Simulation summary

## HfTiGa4 (I-4m2), neutral gallium-site vacancy (next to 6 Ga, 4 Hf and 2 Ti), 24-atom cell, from the pure elements
SevenNet-0 (machine-learned potential) results
formation energy: 1.58 eV

## MgZn2O3 (P3m1), neutral O vacancy (site 2 of 6), 36-atom cell, from the pure elements
MACE-MPA-0 (machine-learned potential) results
formation energy: 4.86 eV

## YAgMg (P31m), neutral Mg vacancy (9-fold site), 27-atom cell, from the pure elements
rev-vdW-DF2 results
remark: doubtful: it includes the strain energy of another functional's geometry
formation energy: 0.64 eV

## LiZnNbO4 (P4122), neutral O interstitial, 28-atom cell, from the pure elements
DFT (PBEsol) results
formation energy: 1.30 eV

## cubic Na3SbSe4 (I-43m), neutral selenium-site vacancy, 32-atom cell, from the pure elements
PBE+D3 results
remark: doubtful: it includes the strain energy of another functional's geometry
formation energy: 0.60 eV

## WMoS2Te2 (P3m1), neutral molybdenum-site vacancy (next to 6 S), 36-atom cell, from the pure elements
DFT (PBEsol) results
remark: doubtful: it includes the strain energy of another functional's geometry
formation energy: 5.93 eV

## TaC (P3m1), neutral carbon-site vacancy (site 1 of 5), 30-atom cell, C-rich
DFT (PBE) results
formation energy: 1.47 eV

## Na2FeCoF6 (C2/m), neutral fluorine-site vacancy (next to 1 Co, 1 Fe and 2 Na), 30-atom cell, from the pure elements
AM05 results
remark: doubtful: it includes the strain energy of another functional's geometry
formation energy: 4.90 eV

## GaAlP2 (R3m), neutral P vacancy (next to 3 Al and 1 Ga), 28-atom cell, from the pure elements
DFT-LDA results
remark: doubtful: it includes the strain energy of another functional's geometry
formation energy: 4.35 eV

## MoGeSi (I4mm), neutral Ge-on-Si antisite, 27-atom cell, from the pure elements
DFT (PBEsol) results
formation energy: 0.53 eV

## Ga8PAs6Sb (Pmm2), neutral antisite phosphorus on the arsenic sublattice (site 3 of 3), 32-atom cell, from the pure elements
PET-OMAD-S (machine-learned potential) results
formation energy: -0.10 eV

## TaMo3S8 (Pmm2), neutral molybdenum-site vacancy (site 3 of 3), 24-atom cell, from the pure elements
DFT-LDA results
remark: doubtful: it includes the strain energy of another functional's geometry
formation energy: 5.77 eV

## 1T-PtSe2 (P-3m1), neutral H interstitial, 27-atom cell, Pt-rich
PBE+D3(BJ) results
formation energy: 0.88 eV

## ZnGa2S2Se2 (Cmm2), neutral H interstitial, 28-atom cell, from the pure elements
DFT (PBEsol) results
remark: doubtful: it includes the strain energy of another functional's geometry
formation energy: 1.71 eV

## La2MnSb4 (P-4m2), neutral antimony-site vacancy (site 2 of 3), 28-atom cell, from the pure elements
DFT (PBEsol) results
formation energy: 1.49 eV

## MgZnGe2O6 (R3), neutral antisite magnesium on the germanium sublattice (site 2 of 2), 40-atom cell, from the pure elements
PBEsol+D3(BJ) results
remark: doubtful: it includes the strain energy of another functional's geometry
formation energy: 2.09 eV